DFT results

* HfO8SiTi2 in Pmmm, under an applied pressure of 2.5 GPa: SevenNet-0 (machine-learned potential) mean atomic volume 10.5 A^3/atom
* Si3GeSn2 in Imm2: r²SCAN mean atomic volume 24.9 A^3/atom
* ordered Sc0.625Al0.375N in Pm, -0.8% isotropic strain within the (001) plane: PET-OMat-S (machine-learned potential) mean atomic volume 10.3 A^3/atom
* Fe2CoNi in Fm-3m, at 3 GPa: SevenNet-l3i5 (machine-learned potential) mean atomic volume 10.6 A^3/atom
* Au3In2 in P-3m1, -0.5% uniaxial strain along [11-20]: PET-OMat-S (machine-learned potential) mean atomic volume 22.0 A^3/atom
* B4HfNb in P6/mmm: PET-OMAD-S (machine-learned potential) mean atomic volume 9.4 A^3/atom
* Si4Ta2TiV in P2/m: GGA-PBEsol mean atomic volume 15.9 A^3/atom
* ordered Hf0.25Ti0.75O2 in C222, +4.5% isotropic strain within the (010) plane: GFN1-xTB (tight binding) mean atomic volume 11.1 A^3/atom